Simulation summary

P42/mnm FeF2(110) on P3221 SiO2(01-11) | r2SCAN+rVV10 | work of separation: 1.30 J/m² | interface dipole: 0.19 eV
Cu2InBS4 in I-4 | GW (G₀W₀@r2SCAN) | theoretical least direct gap: 2.43 eV | theoretical band gap with spin-orbit coupling: 2.40 eV | theoretical least direct gap with spin-orbit coupling: 2.40 eV